At the MACE-MPA-0+D3(BJ) (machine-learned potential) level, BaSrZrSnO6 (P4mm, tetragonal) (1 + 1 superlattice) shows a Debye temperature from elastic constants of 506.0 K.